DFT results

[PBE] Li6VBr7Cl in I4mm (remark: doubtful: it includes the strain energy of another functional's geometry): formation energy referenced to the Fm-3m phases of Li6VCl8 and Li6VBr8 = 3.823 meV per atom